Computed values

## oxygen vacancy in a TiN(001)/m-HfO2(010)/TiN(001) electrode stack, at interface 1, 2.0 Å away from the last atomic plane of the electrode, bonded to 3×Hf and 1×Ti, 9.4×10¹³ cm⁻²
LAK results
remark: one site in one model
number of electrons transferred from the defect to the electrode (Bader): 0.21

## zinc-blende boron phosphide (space group F-43m, no. 216), Mo substitutional on B, charge state +1, 2 unpaired electrons, free-carrier scattering neglected, defect concentration 1 × 10²⁰ cm⁻³
HSE06 (partly with r2SCAN force constants) + T-matrix and Boltzmann transport results
remark: the same calculation in r2SCAN missed its lab check on dopants that give free carriers; leaves out scattering by the defect's spin or reorientation; from a small supercell, whose images affect the defect strongly
mean phonon scattering rate at 1.5 THz due solely to defect-induced IFC changes: 0.19 ns⁻¹
mean phonon scattering rate at 2 THz due solely to defect-induced IFC changes: 0.62 ns⁻¹
mean phonon scattering rate at 3 THz due solely to defect-induced IFC changes: 3.9 ns⁻¹
mean phonon scattering rate at 4 THz due solely to defect-induced IFC changes: 20 ns⁻¹
mean phonon scattering rate at 6 THz due solely to defect-induced IFC changes: 150 ns⁻¹
mean phonon scattering rate at 8 THz due solely to defect-induced IFC changes: 170 ns⁻¹

## [GeCl(OH)4]⁻ anion in water, trigonal bipyramidal, S = 0
ωB97M-V/SMD//B3LYP-D4 with no outer waters results
highest occupied orbital eigenvalue εH: -9.873 eV
energy of the lowest unoccupied molecular orbital (which may be diffuse): 0.592 eV
continuum-model energy of solvation: -259.6 kJ mol⁻¹
dipole moment in the center-of-mass frame: 3.80 D

## MoP (molybdenum phosphide) (space group P-6m2, no. 187), self-supporting film (orientation (0001), thickness 1.75 nm), 11 atomic planes thick, phosphorus outermost on each side
DFT (r2SCAN) results
DOS at EF: 0.474 states/(eV atom)